Simulation summary

CrTiO2N [Cc] by DFT-r2SCAN => maximum atomic magnetic moment μ$_{max}$ 2.30 μ_B, saturation magnetic polarisation J$_s$ 0.00 T, E(lowest non-FM order) − E(FM) -10 meV per magnetic atom
Mn3NTe [Pm-3m] by DFT-r2SCAN => calculated density 6.72 g cm⁻³, decomposition energy ΔE$_d$ (compound minus competing phases) 222 meV/atom, cohesive energy (E$_{coh}$) 3.67 eV per atom, density of states at the Fermi level 0.58 per eV per atom
1T-IrTe$_2$ by r2SCAN+D4 => formation energy from the elements -0.31 eV per atom
CoCrB2O6 [C2/c] by r2SCAN+U => formation energy from the elements -2.19 eV per atom
As$_3$Ga$_4$P [P$\bar{4}$3m] by perturbation theory (r2SCAN) => ε$_{inf}$ specified in the AMSET settings 10.9
Al$_3$LaPt (112) surface [I4mm] by DFT-r2SCAN => surface formation energy 1.29 J/m²
TlScSe2 [P63/mmc], temperature: 300, bands: hse06, carriers: electrons, doping: 19 by perturbation theory (r2SCAN) => ε$_{inf}$ specified in the AMSET settings 9.0
CaSnO3 [Cmcm], temperature: 300 by DFT-r2SCAN => LTC in the direction of easiest heat flow at 300 K from the phonon Boltzmann equation at the r2SCAN level 18.69 W/(m·K), Tr(κ$_L$)/3 of the isotopically pure material at 300 K (BTE, r2SCAN functional) 12.76 W/(m·K), Γ$_{4ph}$/Γ$_{total}$ of heat-carrying phonons at 300 K (r2SCAN, BTE) 6.1 %, Λ$_{50}$ at 300 K (phonon BTE, r2SCAN) 25.5 nm, lattice contribution to the thermal conductivity along a at 300 K (Boltzmann transport, r2SCAN functional) 18.69 W/(m·K), BTE-calculated b-direction phonon thermal conductivity κ$_{ph}$ at 300 K in r2SCAN 7.52 W/(m·K) [expt.: CaSnO3 (Pnma): thermal conductivity 0.0327 W/(cm K), or 3.27 W/(m K) (ceramic, 318.7 K, sample density 5.08 g/cm3, water absorption 0.57%, longitudinal heat flow)]